Simulation summary

Q: What does hybrid DFT (HSE06) give for V_O near the Al2O3/GaAs(001) interface (As-terminated GaAs) (depth 2.2 Å into a-Al2O3 above interface 1, the upper GaAs(001) face with As termination, bonded to 4 Al) (remark: one site in one model; a metastable level; includes a wider rearrangement of the stack; not converged with the cell's size; this method missed its lab check)?
A: The +1/0 trap level above the GaAs valence band edge is 0.24 eV, the conduction band minimum of GaAs minus the (+1/0) charge transition level is 1.01 eV, the ε(+1/0) − E_VBM, a-Al2O3 is 4.19 eV and the (+1/0) charge transition level below the CBM of amorphous Al2O3 is 1.24 eV.

Q: What does TASK give for a Ga vacancy near the HfO2/GaAs(110) interface (at 1.1 Å into GaAs off interface 2, the GaAs (110) lower face bordering HfO2, with bonds to 3 As and 1 O) (remark: one site in one model; a metastable level in HSE06; includes a wider rearrangement of the stack; the defect moves or rebonds away from this site; not converged with the cell's size; the same calculation in HSE06 missed its lab check)?
A: The -1/-2 trap level above the GaAs valence band edge is 1.03 eV.